First-principles data

Calculations on a substitutional silver impurity at the lead site (8-fold site) in O$_3$PbZr (Pbam, No. 55) (1 in 8) with DFT-r2SCAN yield a theoretical maximum gap around the Fermi energy of 3.074 eV and a theoretical highest occupied to lowest unoccupied eigenvalue gap of 0.178 eV.

With DFT-r2SCAN, we obtain for a neutral Al vacancy (site 1 of 3) in Ga3Al3PAs5 (Pm) (24-atom cell, from the pure elements) (remark: doubtful) a formation energy E$_f$ of 4.12 eV.

Calculations on the (0001) surface of Al$_2$HfSc$_4$ (R$\bar{3}$m, No. 166) (14.5 Å film) with PET-OMat-S (machine-learned potential) yield an E$_{surf}$ of 1.09 J m-2.

Calculations on La3Zn2CdGa9 (F222) with BEEF-vdW yield a formation energy from the elements of -0.48 eV per atom.

With DFT-HSE06, we obtain for AsIn$_2$P (Pmn2$_1$, No. 31) a unit-cell edge length a of 4.246 Å, a b of 17.00 Å, a c-axis length of 5.995 Å, a D$_{calc}$ of 5.150 g cm⁻³, an average nearest-neighbour interatomic distance of 2.584 Å and a minimum atomic pair distance r$_{min}$ of 2.559 Å.

Calculations on Na3BrI2 (I4/mmm) with DFT-HSE06 yield a volume of 31.8 Å³/atom.

With DFT-HSE06, we obtain for a substitutional iron impurity at the tungsten site (next to 3 Se and 3 Te) in Se$_6$TaTe$_2$W$_3$ (P$\bar{6}$m2, No. 187) (1 in 9) (remark: doubtful: it includes the strain energy of another functional's geometry) a substitution energy E$_{sub}$ of 1.94 eV.

Calculations on the (100) surface of AlIn$_4$P$_5$ (I$\bar{4}$m2, No. 119) (8.2 Å film) with DFT-r2SCAN yield a CBM depth below vacuum of 3.92 eV.